Calculated properties

| Crystal | System | Method | Remark | Result |
|---|---|---|---|---|
| Al segregant at the Σ11 (332)[1$\bar{1}$0] STGB in fcc Cu | Cu-site substitution, d = 0.7 Å from the GB plane, GB area per solute 1.20 nm² | r²SCAN | this method missed its lab check | segregation energy from a substitutional site in bulk Cu (negative if bound) -0.03 eV |
| Zn at the coincidence interface of Cu(111) with O-terminated α-quartz SiO2(0001) | one solute atom per 0.66 nm², matched at 4:1 surface cells, rotated by 0°, SiO2 strained by 2.8% and 2.8% | r²SCAN | not checked against measurements; an idealized interface, with no sites tried inside the SiO2 | segregation energy from a substitutional site in bulk Cu (negative if bound) (most stable site) -0.20 eV |
| Zn segregant at the N-terminated Cu(111)/WC-type TaN(0001) coincidence interface | solute coverage 1 atom per 0.66 nm², 4:3 coincidence cell, 30° rotation, TaN strained -0.6% and -0.6% | r²SCAN | not checked against measurements; an idealized interface, with no sites tried inside the TaN | segregation energy from a substitutional site in bulk Cu (negative if bound) (most stable site) -0.05 eV |
| Ag at the coincidence-site-lattice interface Cu(111)/bcc Ta(110) | on the Cu site 3.1 Å from the interface, 1 solute atom per 0.78 nm², 14:10 surface cell match, 10.2° rotation, Ta strained by 3.1% and -2.7% | r²SCAN | not checked against measurements; an idealized interface, with no sites tried inside the Ta | segregation energy from a substitutional site in bulk Cu (negative if bound) -0.17 eV |
| Ta at the Cu/TiN coincidence phase boundary with (111) planes facing each other and Ti-terminated TiN | solute coverage 1 atom per 0.66 nm², 4:3 coincidence cell, 30° rotation, TiN strained -2.4% and -2.4% | RPBE | not checked against measurements; an idealized interface, with no sites tried inside the TiN | segregation energy from a substitutional site in bulk Cu (negative if bound) (most stable site) -0.51 eV |